Simulation summary

When a neutral silicon vacancy defect (Vac<sub>Si</sub>) (site 4 of 7) in rhombohedral ordered Ge<sub>0.3</sub>Si<sub>0.7</sub> (#160) (in the silicon-rich limit, using a cell of 40 atoms) is calculated with DFT (PBE) (remark: doubtful: it includes the strain energy of another functional's geometry), the formation energy is 2.8 eV.
We ran DFT (PBEsol) on neutral interstitial oxygen (O<sub>i</sub>) in rhombohedral Mg<sub>2</sub>SnSiO<sub>6</sub> (#146) (40-atom supercell, elemental reference states) and found that its formation energy is 2.2 eV.
When a neutral boron interstitial (B<sub>i</sub>) in rhombohedral HfNbCN (#160) (28-atom supercell, elemental reference states) is calculated with DFT (PBE) (remark: doubtful: it includes the strain energy of another functional's geometry), the formation energy is 3.6 eV.
We ran PET-OMat-S+D3(BJ) (machine-learned potential) on a neutral tellurium vacancy defect (Vac<sub>Te</sub>) (site 3 of 6) in monoclinic ScSb<sub>3</sub>Te<sub>6</sub> (#8) (30-atom supercell, elemental reference states) and found that its formation energy is 2.8 eV.
We ran PET-OMat-S (machine-learned potential) on a neutral H interstitial in rock-salt TiN (Fm-3m) (32-atom cell, Ti-rich) and found that its formation energy is 2.2 eV.
When a neutral scandium vacancy defect (Vac<sub>Sc</sub>) (site 1 of 2) in rhombohedral GaSc<sub>3</sub>O<sub>6</sub> (#148) (40-atom supercell, elemental reference states) is calculated with r2SCAN+D3(BJ)-ATM (remark: doubtful: it includes the strain energy of another functional's geometry), the formation energy is 15.2 eV.
We ran DFT-LDA on a neutral O vacancy in alpha-SnO (P4/nmm) (under -0.75% of biaxial strain in the (001) plane, 32-atom cell, O-rich) (remark: doubtful: it includes the strain energy of another functional's geometry) and found that its formation energy is 4.2 eV.
When a neutral carbon-on-silicon antisite (C<sub>Si</sub>) in hexagonal Ti<sub>5</sub>Si<sub>3</sub>C (#193) (36-atom supercell, elemental reference states) is calculated with AM05 (remark: doubtful: it includes the strain energy of another functional's geometry), the formation energy is 2.3 eV.
We ran PET-OMat-S+D3(BJ) (machine-learned potential) on a neutral tellurium vacancy defect (Vac<sub>Te</sub>) (site 2 of 6) in monoclinic Bi<sub>3</sub>SbTe<sub>6</sub> (#8) (30-atom supercell, elemental reference states) and found that its formation energy is 2.0 eV.
We ran DFT (PBE) on a neutral oxygen vacancy defect (Vac<sub>O</sub>) (site 4 of 4) in monoclinic ordered Ge<sub>0.75</sub>Si<sub>0.25</sub>O<sub>2</sub> (#10) (48-atom supercell, elemental reference states) and found that its formation energy is 4.1 eV.
We ran SevenNet-0 (machine-learned potential) on a neutral silicon vacancy defect (Vac<sub>Si</sub>) (10-fold site) in rhombohedral CoNiSi<sub>4</sub> (#166) (24-atom supercell, elemental reference states) and found that its formation energy is 0.8 eV.
We ran DFT (PBEsol) on a neutral strontium vacancy defect (Vac<sub>Sr</sub>) in tetragonal SrAl<sub>4</sub> (#139) (in the aluminum-rich limit, using a cell of 45 atoms) (remark: doubtful) and found that its formation energy is 1.7 eV.
We ran rev-vdW-DF2 on a neutral hydrogen interstitial (H<sub>i</sub>) in hexagonal NbMoTe<sub>4</sub> (#187) (24-atom supercell, elemental reference states) and found that its formation energy is -0.9 eV.
We ran DFT (PBEsol) on a neutral zirconium vacancy defect (Vac<sub>Zr</sub>) in a sheet of HfZrO<sub>3</sub>Te (24-atom supercell, elemental reference states) (remark: doubtful) and found that its formation energy is 3.8 eV.
When a neutral tungsten-on-molybdenum antisite (W<sub>Mo</sub>) in trigonal WMoSSe<sub>3</sub> (#156) (24-atom supercell, elemental reference states) is calculated with DFT-LDA (remark: doubtful: it includes the strain energy of another functional's geometry), the formation energy is 0.3 eV.
We ran PBE+D3 on a neutral lithium interstitial (Li<sub>i</sub>) in hexagonal InAlS<sub>3</sub> (#194) (30-atom supercell, elemental reference states) (remark: doubtful: it includes the strain energy of another functional's geometry) and found that its formation energy is -0.3 eV.
When a neutral S interstitial in W2SSe3 (P3m1) (24-atom cell, from the pure elements) is calculated with PBE+D3(BJ), the formation energy is 2.8 eV.
We ran TPSS on a neutral indium-on-aluminum antisite (In<sub>Al</sub>) in rhombohedral ordered In<sub>0.5</sub>Al<sub>0.5</sub>N (#166) (28-atom supercell, elemental reference states) (remark: doubtful: it includes the strain energy of another functional's geometry) and found that its formation energy is 3.7 eV.
We ran PET-OMat-S (machine-learned potential) on a neutral antimony-on-aluminum antisite (Sb<sub>Al</sub>) in orthorhombic InAlPSb (#25) (32-atom supercell, elemental reference states) and found that its formation energy is 1.6 eV.
We ran PBE+D3(BJ) on a neutral Ga vacancy in Ga3AlN4 (P-43m) (32-atom cell, from the pure elements) (remark: doubtful: it includes the strain energy of another functional's geometry) and found that its formation energy is 7.2 eV.
When a neutral sulfur vacancy defect (Vac<sub>S</sub>) (site 1 of 2) in 4H-zinc sulphide (#186) (in the zinc-rich limit, using a cell of 32 atoms) is calculated with PET-MAD-S 1.6 (machine-learned potential), the formation energy is 2.1 eV.
When a neutral tungsten vacancy defect (Vac<sub>W</sub>) in trigonal ZrWC (#156) (27-atom supercell, elemental reference states) is calculated with DFT (PBEsol), the formation energy is 3.8 eV.
When a neutral arsenic-on-aluminum antisite (As<sub>Al</sub>) in aluminum arsenide (in the arsenic-rich limit, using a cell of 32 atoms) is calculated with DFT (PBE), the formation energy is 1.2 eV.
When a neutral tungsten vacancy defect (Vac<sub>W</sub>) in hexagonal WSiC<sub>2</sub> (#186) (32-atom supercell, elemental reference states) is calculated with AM05 (remark: doubtful: it includes the strain energy of another functional's geometry), the formation energy is 2.6 eV.